crystal & system & theory & mean outward shift of the defect site's first shell of neighbours [Å] & largest shift of a host atom [Å] \\
\hline
hexagonal GST-225 & V$_{\mathrm{Sb}}$ (q = 0) center, 36-site supercell & rev-vdW-DF2 & -0.042 & 0.260 \\